When TiSn(BO3)2 [R-3] is calculated with r2SCAN shifted to the HSE06 gap, the E_onset (direct absorption, α = 1/μm) is 3.24 eV, the calculated onset energy in excess of the band gap E_g is 0.06 eV, the E_onset (direct absorption, α = 10/μm) is 3.30 eV, the absorption coefficient at 589 nm from direct transitions is 0.00 per μm and the ideal solar conversion efficiency of a 0.5 micron thick PV cell without phonon-assisted absorption is 2.6 %.

When Bi(HSeO3)(SeO3) [Cmc21] is calculated with r2SCAN shifted to the HSE06 gap with spin–orbit coupling, the E_onset (direct absorption, α = 1/μm) is 4.76 eV, the calculated onset energy in excess of the band gap E_g is 0.22 eV, the E_onset (direct absorption, α = 10/μm) is 4.99 eV, the absorption coefficient at 589 nm from direct transitions is 0.00 per μm and the ideal solar conversion efficiency of a 0.5 micron thick PV cell without phonon-assisted absorption is 0.0 %.